Calculated properties

Crystal  Space group  System  Theory  Remark  Result  measured
Mg2Zn3S3Te2  R3m  (11-20) surface, 4.1 Å film  WC  doubtful: it includes the strain energy of another functional's geometry  surface energy 0.41 J/m2  -
rhombohedral Rb2KCu3AsP  #160  -  WC  -  theoretical band gap 1.30 eV  -
tetragonal V5Mo4Rh(1 1 0) slab  #123  t_film = 4.3 Å  HSE12  -  theoretical band gap 0.00 eV  -
AuIn3  -  film with its surfaces parallel to the (100) planes, thickness of about 10 Å, with substitution of the outermost In by Ag  HSE06  doubtful: the cells may differ in a second way, such as a distortion that only some of them made, so their differences needn't come from the stated change  density of states within about 0.2 eV of the Fermi level 0.414 states/eV per atom  -
CoGeO3  C2/c  Ga substituting for Ge, 1 in 8  r2SCAN  -  lattice constant a 9.621 Å; lattice constant b 8.969 Å; lattice constant c 5.153 Å; mean distance from the doped site to its 4 nearest neighbours 1.846 Å; change in volume per atom -0.785 %  -
GaP  P42/mnm  -  GW (G0W0@HSE06)  -  theoretical band gap 2.15 eV  GaP (phase not stated): band gap = 2.34 eV (indirect, valence band top at zone centre to X)
hexagonal BaPt3Cu2  #191  neutral H interstitial defect, 36-atom host supercell  r2SCAN+SOC  -  density of states within about 0.4 eV of the Fermi level 0.464 states/eV per atom  -
rhombohedral V3Mo4  #148  Mo-site W (next to 2 Mo and 6 V), 1 of 16 replaced  r2SCAN+SOC  -  density of states within about 0.4 eV of the Fermi level 0.719 states/eV per atom  -